{"formula": "ordered Sc2Sn0.5Ge0.5Se", "sg": "P2/m", "xc": "PET-OMAD-S (machine-learned potential)", "energy of mixing from Sc2GeSe and Sc2SnSe in the R-3m structure [meV/atom]": 25.94}